Measurements on GeSe (Pnma) find a formation enthalpy of -50.3 kJ/mol (298.15 K, fluorine combustion calorimetry). When GeSe [P63/mmc] is calculated with vdW-DF-cx, the formation energy is -0.23 eV/atom. When Sr2HfSnO6 [Fm-3m] is calculated with DFT-PBEsol, the formation energy is -2.85 eV/atom.